{"compound": "bare Cu(100)", "system": "ordered monolayer of the phosphonic acid C10H6F17O3P (R-PO(OH)2 → RPO3H* + ½ H2, R = 1H,1H,2H,2H-perfluorodecyl), 3.16 molecules per nm², 1 per cell", "method": "rev-vdW-DF2", "remark": "this kind of calculation missed its lab check; such tilts were far too large", "chain tilt angle from the surface normal [deg]": 43}